Calculated properties

r2SCAN meta-GGA gives ullmannite-type IrSbSe (remark: signs depend on the cell's orientation) an ionic Pockels tensor component r41^ion of 0.06 pm/V.
r2SCAN meta-GGA gives MgTiIrGa in F-43m (remark: signs depend on the cell's orientation) an ionic Pockels tensor component r41^ion of -0.48 pm/V.
r2SCAN and r2SCAN+rVV10 predicts that monoclinic CuMgInTe3 in Cm (remark: signs depend on the cell's orientation) has an ionic Pockels tensor component r23^ion of -0.66 pm/V, an ionic Pockels tensor component r42^ion of -0.66 pm/V, an ionic Pockels tensor component r11^ion of 0.04 pm/V, an ionic Pockels tensor component r21^ion of 0.23 pm/V, an ionic Pockels tensor component r62^ion of 0.24 pm/V and an ionic Pockels tensor component r31^ion of 0.85 pm/V.
r2SCAN meta-GGA gives monoclinic Ba2TeO5 in C2 (remark: signs depend on the cell's orientation) an ionic Pockels tensor component r22^ion of 1.36 pm/V, an ionic Pockels tensor component r63^ion of -0.52 pm/V, an ionic Pockels tensor component r52^ion of -0.45 pm/V, an ionic Pockels tensor component r41^ion of -0.28 pm/V, an ionic Pockels tensor component r32^ion of -0.16 pm/V and an ionic Pockels tensor component r43^ion of -0.15 pm/V.